Computed values

| Formula | System | Theory | Remark | Formation energy (charge 0) [eV] |
|---|---|---|---|---|
| N_O defect in a-In-Ga-Zn-O with a cation ratio of In:Ga:Zn = 2:3:1 | Fermi level at the conduction band edge, reference states ½N₂ and ½O₂, oxygen site with original nearest neighbors Ga (1.83 Å) and In (2.01, 2.33 Å) | HISS | a learned potential made the glass; not checked against measurements, and a related check on crystals missed; a single hole may be bound too weakly; one site in one model | 4.60 |